compound	symmetry	case	functional	remark	mean electron mass [electron masses]
HfSi2C3	Imm2	-	DFT-r2SCAN	-	0.32
SrCa$_{2}$Te$_{3}$	No. 71	-	LDA (VWN)	doubtful	0.35
Ga2TeSe	Pnma	-	HISS+SOC	doubtful: the cells may be in different spin or electronic states, so their differences needn't come from the stated change	0.25
Li6Be3Si2Ge	Imm2	-	optB88-vdW	doubtful	0.45
MgCd3S2Te2	Cm	-	DFT-r2SCAN	-	0.15
Rb$_{2}$LiCrI$_{6}$	No. 164	-	DFT-PBEsol	doubtful	0.96
ordered Ba$_{0.75}$Sr$_{1.25}$Bi$_{2}$O$_{5}$	No. 6	-	DFT-r2SCAN	-	0.58
AlGa$_{3}$N$_{3}$P	No. 6	-	mBJ	-	0.22
ordered GeSe$_{0.5}$Te$_{0.5}$	No. 26	-	GLLB-SC	-	0.26
Sr-åkermanite (strontium magnesium disilicate)	No. 113	-	LMBJ	-	0.55
CuAg$_{3}$Sn$_{2}$S$_{4}$Se$_{2}$	No. 1	-	DFT-r2SCAN	doubtful: the gap is so narrow that the bands may be inverted	0.06
Cs$_{8}$K$_{2}$Cu$_{2}$O$_{4}$TeS	No. 139	-	GAM	-	0.46
Nb$_{2}$SbO$_{7}$F	No. 65	-	DFT-r2SCAN	-	0.35
silver tetrachloroaurate (AgAuCl$_{4}$)	No. 15	two-dimensional (2D) nanosheet, 1 layer	optB88-vdW	-	2.07
ordered Sn$_{0.75}$Si$_{0.25}$O$_{2}$	No. 156	-	EV93	-	0.39
ordered Cs$_{0.5}$K$_{0.5}$MgSb$_{0.5}$As$_{0.5}$	No. 44	-	DFT-r2SCAN	-	0.18
Ag$_{2}$SiTe$_{3}$	No. 36	-	DFT (LDA)	-	0.07
double perovskite La$_{2}$NiTiO$_{6}$	-	-	optPBE-vdW	doubtful	1.10
Ge3S2I2	C2/m	sheet, 2 layers	DFT (LDA)	-	0.14
ordered Zn$_{0.5}$Cd$_{0.5}$S	No. 6	-	DFT-PBEsol	-	0.14
ordered InTe$_{0.5}$Se$_{0.5}$	No. 186	two-dimensional (2D) nanosheet, 1 layer	DFT (LDA)	-	0.17
ordered Hf$_{0.25}$Zr$_{0.75}$Se$_{2}$	No. 1	-	DFT-PBEsol	-	0.83
YScIn2N4	I-4m2	-	WC	-	0.18
AsS$_{2}$	No. 5	two-dimensional (2D) nanosheet, 3 layers	rVV10	-	0.61
NbTeI3	P2/c	-	DFT (LDA)	-	0.84
ordered AgAl$_{0.25}$Ga$_{0.75}$S$_{2}$	No. 5	-	DFT-PBEsol	doubtful: it relaxed to a cell whose proportions differ from the given one's by over 8%	0.15
Sn$_{2}$SO$_{3}$	No. 166	-	mTASK	-	0.38
ordered LiGaSe$_{0.5}$Te$_{1.5}$	No. 5	-	DFT-PBEsol	doubtful	0.22
Pb$_{4}$AsI$_{5}$	No. 12	-	LAK	-	0.23
Sn3Ge3S4Se8	-	sheet	WC	-	0.36
Ge2SSe	Pmc21	sheet, 1 layer	DFT (LDA)	doubtful	0.14
rhombohedral BeHgZn2S4	#160	-	DFT-PBEsol	-	0.16